Calculated properties

crystal; symmetry; case; theory; remark; result
tetragonal Cs₂TaSCl₅; #107; -; rev-vdW-DF2; -; directional harmonic mean hole mass ⟨1/mh*⟩⁻¹ 1.862 m₀
orthorhombic BiSbOSe₂; #36; -; DFT (PBEsol); -; "directional harmonic mean hole mass ⟨1/mh*⟩⁻¹ 0.462 m₀; maximum zone-centre vibrational frequency of the computational cell 389.0 cm-1"
K2AgIrCl6; P-3m1; -; DFT (PBEsol); -; "directional harmonic mean hole mass ⟨1/mh*⟩⁻¹ 1.768 m₀; arithmetic mean of the Voigt and Reuss shear moduli 4.53 GPa; Hill-averaged Young's modulus 12.28 GPa; elastic constant C11 25.78 GPa; elastic constant C12 10.58 GPa"
rhombohedral Pb₂CdSnSe₄; #160; -; SCAN; -; directional harmonic mean hole mass ⟨1/mh*⟩⁻¹ 0.238 m₀
In3GaAlAs5; R3m; -; r2SCAN+rVV10; doubtful: the gap is so narrow that the bands may be inverted; directional harmonic mean hole mass ⟨1/mh*⟩⁻¹ 0.073 m₀
CsTaOCl4; C2; -; TASK; doubtful; directional harmonic mean hole mass ⟨1/mh*⟩⁻¹ 2.274 m₀
rhombohedral CsSbSTe; #160; -; GAM; -; directional harmonic mean hole mass ⟨1/mh*⟩⁻¹ 0.771 m₀
orthorhombic RbH₂SI; #51; -; r2SCAN meta-GGA; -; "directional harmonic mean hole mass ⟨1/mh*⟩⁻¹ 1.569 m₀; maximum zone-centre vibrational frequency of the computational cell 2538 cm-1"
InGeSbS; P3m1; -; r2SCAN+D3(BJ); -; directional harmonic mean hole mass ⟨1/mh*⟩⁻¹ 0.262 m₀
monoclinic MgCd₂ZnS₄; #6; -; DFT-LDA; -; directional harmonic mean hole mass ⟨1/mh*⟩⁻¹ 0.467 m₀
trigonal MgCd₂Zn₃S₆; #156; -; r2SCAN meta-GGA; -; directional harmonic mean hole mass ⟨1/mh*⟩⁻¹ 0.596 m₀
monoclinic Sr₂CaSnSe₄; #10; -; DFT (PBEsol); -; "directional harmonic mean hole mass ⟨1/mh*⟩⁻¹ 0.560 m₀; arithmetic mean of the Voigt and Reuss shear moduli 28.81 GPa; Hill-averaged Young's modulus 72.31 GPa; maximum zone-centre vibrational frequency of the computational cell 199.7 cm-1; νH 0.255; polycrystalline longitudinal elastic wave velocity vl 4.263 km/s"
trigonal InGeS₃; #162; -; r2SCAN+D3(BJ); -; directional harmonic mean hole mass ⟨1/mh*⟩⁻¹ 0.540 m₀
rhombohedral BeZn₃STe₃; #160; -; r2SCAN+D3(BJ)-ATM; -; directional harmonic mean hole mass ⟨1/mh*⟩⁻¹ 0.341 m₀
AuSbS2; Pnma; -; rVV10; -; directional harmonic mean hole mass ⟨1/mh*⟩⁻¹ 0.950 m₀
monoclinic Mg₃ZnSeTe₃; #6; -; BEEF-vdW; -; directional harmonic mean hole mass ⟨1/mh*⟩⁻¹ 0.392 m₀
rhombohedral SnHfO₃; #160; -; BLYP; -; "directional harmonic mean hole mass ⟨1/mh*⟩⁻¹ 1.049 m₀; arithmetic mean of the Voigt and Reuss shear moduli 48.61 GPa; Hill-averaged Young's modulus 127.2 GPa; elastic constant C11 218.4 GPa; elastic constant C12 95.76 GPa"
tetragonal B₂NP; #122; -; SOGGA11; -; "directional harmonic mean hole mass ⟨1/mh*⟩⁻¹ 0.698 m₀; arithmetic mean of the Voigt and Reuss shear moduli 226.0 GPa; Hill-averaged Young's modulus 522.2 GPa; elastic constant C11 501.2 GPa; elastic constant C12 123.9 GPa"
monoclinic NbVO₅; #11; -; rVV10; doubtful; directional harmonic mean hole mass ⟨1/mh*⟩⁻¹ 2.418 m₀
cubic CsRbNaIrCl₆; #216; -; WC; -; directional harmonic mean hole mass ⟨1/mh*⟩⁻¹ 2.453 m₀
rhombohedral CdPb₂Zn₂Se₅; #160; -; DFT (PBEsol); -; directional harmonic mean hole mass ⟨1/mh*⟩⁻¹ 0.538 m₀
Li2O; Fm-3m; +4.5% uniaxial strain along [111], other dimensions held; DFT-LDA; -; "directional harmonic mean hole mass ⟨1/mh*⟩⁻¹ 1.385 m₀; strain energy 7.819 meV per atom; uniaxial stress (+ tensile, − compressive) 6.857 GPa"
orthorhombic KNaCa₂Cl₂Br₄; #38; -; TM; -; directional harmonic mean hole mass ⟨1/mh*⟩⁻¹ 1.400 m₀
tetragonal K₃NaO₂; #115; -; MGGAC; -; directional harmonic mean hole mass ⟨1/mh*⟩⁻¹ 4.512 m₀